According to rVV10, VHf2S3Se3 in Cm has an average volume per atom of 22.6 Å³ per atom.
According to r2SCAN+D3(BJ)-ATM+SOC, the neutral point defect V_Hf (site 1 of 2) in Zr2Hf3C4N in R-3m (periodic cell with 30 atoms) (remark: doubtful: the cell's symmetry or starting geometry may have kept it from a lower structure) has a DOS near EF (about ±0.4 eV) of 0.243 states/eV per atom.